According to vdW-DF-cx, the (110) surface of SrGeN2 (I-42d) (4.0 Å film) has an ionization potential of 3.42 eV.

At the HISS level, a (001)-oriented surface of potassium copper sulfide (KCuS) (Pnma) (t$_{film}$ = 9.3 Å) shows an ionization potential of 4.86 eV.

At the r²SCAN level, a (11-20)-oriented surface of rubidium magnesium iridium chloride (RbMgIrCl$_6$) (P312) (t$_{film}$ = 9.4 Å) shows an ionization potential of 6.46 eV.

According to HISS, the (001) surface of HfVO4 (P21/c) (14.6 Å film) has an ionization potential of 6.02 eV.

At the N12-SX level, a (100)-oriented surface of ordered Ga$_{0.2}$Al$_{0.8}$P$_{0.8}$As$_{0.2}$ (Imm2) (t$_{film}$ = 7.8 Å) shows an ionization potential of 6.01 eV.

According to PBEsol, a (001)-oriented surface of monazite-type lead selenate (t$_{film}$ = 3.5 Å) has an ionization potential of 7.27 eV.

According to HSE06, the (11-20) surface of CaPuO4 (R-3m) (3.8 Å film) has an ionization potential of 5.47 eV.

At the PBEsol level, the (100) face of AsCuIn2S2 (I-4m2, #119) (8.1 Å film) shows an ionization potential of 4.82 eV.

According to HSE06, a (010)-oriented surface of β-YF3-type gadolinium fluoride (t$_{film}$ = 10.4 Å) has an ionization potential of 10.50 eV.

At the HSE06 level, a (001)-oriented surface of orthorhombic perovskite O$_3$ScV (t$_{film}$ = 7.5 Å) shows an ionization potential of 5.42 eV.

According to HSE12, the (001) surface of AgNiO2 (C2/c) (7.4 Å film) (remark: doubtful: this k-mesh is coarse for a metal) has an ionization potential of 6.34 eV.

According to HSE03, a (100)-oriented surface of cesium strontium lead selenide (Cs$_2$SrPb$_2$Se$_4$) (C2/m) (t$_{film}$ = 8.3 Å) has an ionization potential of 4.68 eV.